Calculations on a surface Ti atom (bonded to 5 O, and to O of the adsorbate; 1.0 Å below the adsorbate-free surface's top heavy atom) beside the adsorbed product of the step MeOH → OMe* + H* (MeOH dissociates at a bond to H) on bare rutile-phase TiO2 (110) substrate (at a coverage of 0.87/nm²) with HSE06 ΔSCF on r²SCAN+rVV10 geometries (remark: the product may have lower forms; less sure, as electrons probably drifted into a level that the hole pulls down; less sure for a transition metal in a compound) yield a core-level Ti 2p3/2 binding-energy shift (relative to the substrate's own line) of 0.02 eV.

With PBEsol ΔSCF on r²SCAN+rVV10 geometries, we obtain for a surface Ti atom (bonded to 5 N, and to Si of the adsorbate; 0.1 Å below the adsorbate-free surface's top heavy atom) beside reacted SiI4 (split into I3Si (on Ti) and I (on Ti)) on clean TiN(100) (at a coverage of 0.86/nm²) (remark: its lab check passed, but had no case like this; other products may be lower) a core-level Ti 2p3/2 binding-energy shift (relative to the substrate's own line) of -0.05 eV.